We ran DFT-HSE06 on a (110) slab of AgP3O8 (C2/m, no. 12) (4.1 Å slab) and found that its electron affinity χ is 3.1 eV.

We ran DFT-PBEsol on a neutral Sc vacancy (next to 1 As, 3 Bi and 2 P) in Sc4PAsBi2 (P2/m) (32-atom cell) and found that its electronic DOS in a window of about ±0.4 eV centered on the Fermi energy is 0.410 states/eV per atom.